DFT results

We ran hybrid DFT (HSE06) on beta-beryllium oxide and found that its theoretical bandgap is 9.18 eV. When BeO (P63mc) is measured, the band gap is 10.6 eV.
We ran hybrid DFT (HSE06) on Ba2HSb in P4/nmm and found that its theoretical bandgap is 1.19 eV.